Calculated properties

Crystal, Symmetry, Case, Theory, Result
ZnCd₃Se₄, P2₁, -, r²SCAN, lattice parameter along the a axis 7.377 Å; b-axis length 6.932 Å; cell parameter along the c axis 8.518 Å; calculated density 5.478 g/cc; ⟨dNN⟩ 2.553 Å; conventional unit-cell parameter β 90.03 degrees
Cu₂AgCo, Pmm2, -1.6% uniaxial strain along [001], PBEsol, lattice parameter along the a axis 2.575 Å; b-axis length 4.254 Å; cell parameter along the c axis 4.559 Å; calculated density 9.772 g/cc; ⟨dNN⟩ 2.529 Å; shortest Co–neighbor distance in the first coordination shell 2.555 Å
Hf₂InKO₆, P4/mmm, -, r²SCAN, lattice parameter along the a axis 4.067 Å; cell parameter along the c axis 8.087 Å; calculated density 7.533 g/cc; ⟨dNN⟩ 2.177 Å; shortest In–neighbor distance in the first coordination shell 2.651 Å; maximum distance from In to its first-shell neighbors 2.876 Å
BiSbTe, P3m1, +4.5% uniaxial strain along [1-100], PBEsol, lattice parameter along the a axis 4.507 Å; cell parameter along the c axis 17.18 Å; calculated density 7.791 g/cc; ⟨dNN⟩ 3.030 Å; shortest Sb–neighbor distance in the first coordination shell 2.988 Å; maximum distance from Sb to its first-shell neighbors 3.199 Å
MnCaSSe, Cm, +0.8% uniaxial strain along [100], PBEsol, lattice parameter along the a axis 6.822 Å; b-axis length 3.871 Å; cell parameter along the c axis 6.661 Å; calculated density 4.145 g/cc; ⟨dNN⟩ 2.661 Å; shortest Se–neighbor distance in the first coordination shell 2.671 Å
AlGa₃As₄, R3m, +2% uniaxial strain along [1-100], PBEsol, lattice parameter along the a axis 4.060 Å; cell parameter along the c axis 39.09 Å; calculated density 4.846 g/cc; ⟨dNN⟩ 2.454 Å; shortest Ga–neighbor distance in the first coordination shell 2.450 Å; maximum distance from Ga to its first-shell neighbors 2.476 Å
SnMnN₂, P3m1, +0.75% biaxial strain in the (0001) plane, rev-vdW-DF2, lattice parameter along the a axis 3.173 Å; cell parameter along the c axis 6.835 Å; calculated density 5.618 g/cc; ⟨dNN⟩ 1.936 Å; shortest N–neighbor distance in the first coordination shell 1.831 Å; maximum distance from N to its first-shell neighbors 1.882 Å
Ta₃ZrSi₄, Pm, -, PBEsol, lattice parameter along the a axis 5.040 Å; b-axis length 3.779 Å; cell parameter along the c axis 6.524 Å; calculated density 9.975 g/cc; ⟨dNN⟩ 2.515 Å; conventional unit-cell parameter β 90.73 degrees